hexagonal gallium nitride, complex formed by a Zn-for-Ga substitution and a Mg-for-Ga substitution, 0 charge state, spin-1, near-Cs symmetry | r²SCAN on HSE06 geometries (remark: probably depends on the cell's size) | N↑ − N↓ summed over all Ga atoms: -0.06 electrons | N↑ − N↓ summed over all Mg atoms: 0.01 electrons | N↑ − N↓ summed over all N atoms: 1.99 electrons | N↑ − N↓ summed over all Zn atoms: 0.06 electrons
gas-phase SiH$_{2}$Cl$_{2}$ activation by Ru(CH$_{2}$CHCH$_{2}$)$_{2}$ through oxidative addition to yield Ru(CH$_{2}$CHCH$_{2}$)$_{2}$(SiH$_{2}$Cl)Cl | transition-state theory with Eckart tunneling on PBE0-D3(BJ)//ωB97X-D3(BJ) (remark: the same calculation in ωB97M-V missed its lab check on rates; overstated, as the saddle lies below the reactants; may be far slower at low pressure) | log10 k at 100 °C (high-pressure limit, k in cm³ molecule⁻¹ s⁻¹): -9.6 | log10 k at 200 °C (high-pressure limit, k in cm³ molecule⁻¹ s⁻¹): -10.4 | log10 k at 300 °C (high-pressure limit, k in cm³ molecule⁻¹ s⁻¹): -11.3 | log10 k at 400 °C (high-pressure limit, k in cm³ molecule⁻¹ s⁻¹): -11.9